Computed values

* zinc-blende AlP [F-43m, No. 216], W_i center: HSE06 hybrid DFT (remark: a lower state may be missing; this method missed its lab check) lowest stable charge state 0.00 e
* fluorine substituting for oxygen in amorphous indium gallium oxide with In:Ga = 3:1, average over sites: HSE06 hybrid DFT (remark: a learned potential made the glass; not checked against measurements; the sites that gave a value needn't be typical) reaction energy for filling the oxygen vacancy with ½F2 (charge state 0 → +1, Fermi level at the CBM, negative if favorable) -4.61 eV
* monoclinic P21/c ZrO2 with 3.12% Sn substitution on the cation sublattice and 1.56% uncompensated vacancies on the O sublattice, no applied stress, one SQS realization with cell contents Zr31SnO63: r2SCAN+rVV10 (remark: not checked against measurements) isotropic aggregate bulk modulus, (KV + KR)/2 155 GPa, shear modulus (Voigt–Reuss–Hill average) 89 GPa
* the Al vacancy on Al-terminated D023 Al3Zr(110), ideal cut, lowest-energy termination: r2SCAN meta-GGA (remark: not checked against measurements) harmonic TST attempt frequency for the [-110] hop 12 THz, modulus of the imaginary normal-mode frequency at the saddle-point configuration, jump along [-110] 2.1 THz
* bare RuAl(110) surface, surface Ru atom (bonded to H, 6 Al and 4 Ru; level with the adsorbate-free surface's top heavy atom; one of 4 alike) beside reacted Si2H6 (split into 2 × SiH (on Ru) and 4 × H (on Ru)), surface concentration Γ = 1.00 nm⁻²: r2SCAN on r2SCAN+rVV10 geometries (remark: other products may be lower) ground-state partial charge on Ru from Bader analysis -1.67 e, Bader charge on core-ionised Ru, counting the hole's positive charge -1.52 e
* β-Si3N4 [P63/m, No. 176], (Mg_Si–Si_N) defect complex, charge -2, C1 but nearly Cs symmetry, local vibrational mode: the 2nd highest of 4 found about its light atoms, mostly of atoms other than the defect's Mg: PBEsol at r2SCAN's lattice (remark: further local modes may be missing) harmonic vibrational wavenumber 1175 1/cm
* (Y, Ti)-codoped ZrO2 in the antipolar Pbca structure (6.25% and 3.12% cation substitution, respectively, with compensating vacancies at 1.56% of O sites), no applied stress, one SQS realization with cell contents Zr29Y2TiO63: r2SCAN meta-GGA (remark: not checked against measurements) energy referenced to the polar Pca21 structure -9.1 meV per formula unit
* gaseous Rh(allyl)(CO)3, name: (allyl)tricarbonylrhodium: ωB97M-V//ωB97X-D3(BJ) (remark: not checked against measurements) vertical IP 7.93 eV, IP_ad 7.28 eV, adiabatic EA with rearrangement of the anion 0.54 eV, vertical detachment energy of the rearranged anion 1.57 eV
* interstitial Ru in amorphous LaAlO3, Fermi level in the centre of the gap: DD-PBE0 on r2SCAN geometries (remark: not checked against measurements; a learned potential made the glass) stable charge state q 2 e
* H-covered AlN(000-1), reaction H* + H* → H2(g) (recombinative desorption) at two neighbouring top atoms (N-H and N-H), H on three top atoms in four, 1.00 nm² cell: r2SCAN+rVV10 (remark: its electronic state is in doubt) ZPE contribution to the activation energy -0.30 eV
* carbon-doped oxide (SiCOH) with two CH3 for every three Si (amorphous Si27C18O45H54 model), one HCl molecule: PBE0-D3(BJ) on r2SCAN+rVV10 geometries (remark: not checked against measurements; the glass is a bond-switching model) E_sol (most stable site, vs. free gas, < 0 if bound, median of 5 cells) -0.42 eV
* gas-phase electron–TaOCl2 collision process yielding the TaOCl⁺ fragment ion, a neutral Cl atom and 2 free electrons: CCSD(T)//ωB97X-D3(BJ) (remark: not checked against measurements) thermochemical threshold at 0 K 13.14 eV
* OH adsorbed on a free sheet of graphene, coverage 0.77 per nm², intact: r2SCAN+rVV10 closest bonding distance of adsorbate O to surface C 1.49 Å, largest change in O-H bond length on adsorption -0.007 Å
* a-In-Ga-O (cation ratio In:Ga = 1:2), In atom (neighbours O at 2.07, 2.10, 2.16, 2.21, 2.41 and 2.47 Å; nearest metal Ga at 2.88 Å; 4.02 Å from the defect) at an O vacancy (charge +1; the missing O was bonded to 1 In and 2 Ga; nearest metals Ga at 1.7 Å, In at 2.1 Å, Ga at 2.5 Å, In at 3.1 Å and Ga at 3.6 Å): HSE06 on r2SCAN geometries (remark: not checked against measurements; a learned potential made the glass; this method's Ga and In couplings were 30 to 70% too small in two measured radicals; the isotropic part lacks core polarization; this form is never the stable one in HSE06) Fermi contact term for ¹¹⁵In 106 MHz, weakest principal hyperfine coupling to the indium-115 nucleus 104 MHz, second-strongest principal hyperfine coupling to the indium-115 nucleus 104 MHz, largest-magnitude eigenvalue of the In-115 hyperfine matrix 110 MHz
* titanium substituting for aluminum at the 180-degree domain wall on (11-20) in wurtzite AlN, armchair inversion domain boundary, defect charge state +1, one defect per 107 Å² of wall area, wall kept planar as it moves: r2SCAN+rVV10 (remark: not checked against measurements; uncorrected for its images' field, which can attract the wall) easier-direction activation barrier for a domain-wall step across the defect 1.805 eV, migration barrier for the domain-wall step through the defect, harder direction 1.805 eV, overall activation energy for the domain wall to cross the defect, easier direction 2.125 eV, overall DW propagation barrier across the defect site (harder direction) 2.126 eV
* amorphous InGaZnO_x (In/Ga/Zn molar ratio 3/2/1), In atom (neighbours O at 2.10, 2.17, 2.24, 2.24, 2.25 and 2.40 Å; nearest metal Ga at 3.06 Å; 4.6 Å from the defect) at an O vacancy (charge +1; the missing O was bonded to 3 In and 1 Ga; nearest metals Ga at 1.8 Å, In at 2.3 Å, In at 2.6 Å, In at 2.7 Å and In at 3.7 Å): r2SCAN meta-GGA (remark: a learned potential made the glass; this form is never the stable one in HSE06) s-orbital spin population in the atom's PAW sphere 0.003 electrons, p spin population ρp inside the atom's PAW sphere 0.001 electrons, d-projected spin population within the atomic PAW sphere 0.000 electrons
* Mo3Al intermetallic [Pm-3n, No. 223], freestanding (100) thin film (t = 0.43 nm), 3 atomic layers thick, with two Al/Mo-terminated surfaces: RPBE on rescaled r2SCAN geometries (remark: functionals differ widely on its moments) largest local magnetic moment on any atom 0.00 Bohr magnetons
* organosilicate glass (SiCOH) with 25% of its bridges as Si-CH2-Si (Si32C16O48H32 model), reaction Si-C + H2 → Si-H + H-C of one molecule with one Si-C bond, at one 1.86 Å bond picked for a low transition state, with the attacked Si bonded to 1 O and 3 C, and the leaving C to 2 H and 2 Si at angles of 99°, 107° and 132° to the bond, before the molecule comes: r2SCAN+rVV10 (remark: the glass is a bond-switching model) Bader charge on the attacked Si atom 2.91 e, q_Bader(leaving C) -1.47 e
* an O vacancy with added 2 F near the interface of amorphous SiO2 on amorphous InGaZnO4, 3.3 Å into the amorphous InGaZnO4 from interface 1: HSE06 hybrid DFT (remark: one site in one model) net spin moment, q = 0 0.00 Bohr magnetons
* reaction BH3* + F* → BH2* + HF* on the Ru(0001) surface: harmonic transition-state theory on rev-vdW-DF2 (remark: this method missed its lab check on barriers) lg(kf/s⁻¹) at 200 °C, site-normalised, unit coverages 2.5, lg(kf/s⁻¹) at 300 °C, site-normalised, unit coverages 4.4, lg(kf/s⁻¹) at 400 °C, site-normalised, unit coverages 5.7, common logarithm of the rate constant of the back reaction in s⁻¹ per site, at 300 °C and unit coverages 10.6
* aluminum-doped HfO2 in the polar Pca2_1 phase, Al on 6.25% of cation sites with compensating V_O on 1.56% of O sites, in-plane cell vectors of the polar phase's (111) plane scaled by 0% biaxial strain, own orientation of lowest energy, one special quasi-random Hf30Al2O63 cell: r2SCAN+rVV10 average AIM (Bader) charge of Al 2.59 e, average AIM (Bader) charge of Hf 2.73 e, average AIM (Bader) charge of O -1.38 e
* As_Al defect 4.1 Å beneath the Al/Co-terminated (110) surface of CoAl: rev-vdW-DF2 z(As) − z(top atoms of clean surface) -4.12 Å, deviation of the arsenic atom from the regular lattice position 0.00 Å, nearest As–Co separation 2.37 Å, nearest As–Al separation 2.89 Å, partial charge on As from Bader analysis -0.29 e, maximum atomic displacement d_max in the host 0.07 Å
* SiOCH, modeled as methylated amorphous SiO2 with 2.8 Si-CH3 and 1.4 OH per nm², SiH2I2 adsorbed on a full inhibitor layer of (dimethylamino)trimethylsilane (bound by SiMe3(NMe2) + H* → SiC3H9* + C2H7N; 0.7 per nm²), slab cell with a surface area of 1.45 nm²: r2SCAN+rVV10 (remark: not checked against measurements; one patch of a glass that a learned potential made; the slab may have a lower form) E_ads of the molecule (negative = bound) -0.50 eV
* H* on Mo(110) with 8.0 pre-adsorbed N* per nm², lateral cell area: 1.12 nm²: rev-vdW-DF2 (remark: this method missed its lab check on clean surfaces) ΔEf (vs. H2(g)) -0.31 eV, ΔE_ads relative to the clean surface (positive = weaker adsorption) 0.39 eV
* formation of Mo(NH)(CO)* and H* from Mo(NH2)(CO)* on the Mo/N-terminated β-Mo2N(001) slab: RPBE//rev-vdW-DF2 activation energy (Ea) relative to the adsorbed reactant state 1.60 eV
* the reaction WBr2* + H* → WBr* + HBr* on W(110): harmonic transition-state theory on RPBE//rev-vdW-DF2 (remark: probably too high; only an estimate, as no saddle converged) lg(kf/s⁻¹) at 200 °C, site-normalised, unit coverages -10.2, lg(kf/s⁻¹) at 300 °C, site-normalised, unit coverages -5.8, lg(kf/s⁻¹) at 400 °C, site-normalised, unit coverages -2.6, common logarithm of the rate constant of the back reaction in s⁻¹ per site, at 300 °C and unit coverages 12.0
* F on O's site in free-standing monolayer SnO: r2SCAN+rVV10 (remark: a lower bound, as the guest's own compounds aren't counted; not checked against measurements) energy of formation when neutral, tin-rich, taking fluorine from F2 gas -2.32 eV, energy of formation when neutral, oxygen-rich, taking fluorine from F2 gas 0.31 eV
* amorphous InGaZnO_x (In/Ga/Zn molar ratio 1/3/6), Zn atom (bonded to 4 O; 3.88 Å from the defect) at an O vacancy (charge 0; the missing O was bonded to 1 In, 2 Ga and 1 Zn; nearest metals Ga at 1.6 Å, Ga at 1.7 Å, Zn at 1.8 Å, In at 2.8 Å and Ga at 3.2 Å): r2SCAN meta-GGA (remark: such values missed their lab check; a learned potential made the glass) QCC C_Q for Zn-67 23.4 MHz, asymmetry ηQ of the quadrupole coupling tensor 0.50
* reaction Rh(MeCp)(chd)(g) + 12 NH3(g) → Rh(s) + 12 HCN(g) + 39/2 H2(g), chd: 1,3-cyclohexadiene: ωB97M-V with measured sublimation enthalpies (remark: this method missed its lab check) ΔH(298 K) of reaction 21.19 eV
* Cl occupying the oxygen site in amorphous 2:2:1 In-Ga-Zn oxide, at an O site originally bonded to In at 2.12 Å, Zn at 2.13 Å, In at 2.19 Å, In at 2.25 Å, Fermi level at the conduction band minimum, against ½Cl2 and ½O2: r2SCAN meta-GGA (remark: a learned potential made the glass; not checked against measurements; one site in one model) E^f (q = +1) 1.10 eV
* amorphous InGaZnO4 generated with a cooling rate of 270 K/ps, O atom (bonded to 3 In and 1 Ga; 2.80 Å from the defect) at an O vacancy holding two H (charge 0; as two H on metals; the missing O was bonded to 1 In, 1 Ga and 2 Zn; nearest metals Ga at 1.8 Å, Zn at 2.0 Å, In at 2.2 Å, Zn at 2.3 Å and In at 3.6 Å): r2SCAN meta-GGA (remark: not checked against measurements; a learned potential made the glass; with the core hole its sign may differ) O 1s binding energy shift in the initial-state approximation, relative to the O mean in the pristine film 0.18 eV, O 1s binding energy shift in the initial-state approximation, relative to the same atom without the defect -0.03 eV
* zinc blende AlN with Zn on 25% of the cation sites and W on 8.33% of the cation sites, stress-free, one quasi-random Al32Zn12W4N48 cell: DFT (PBEsol) (remark: not checked against measurements) a lattice parameter 4.458 Å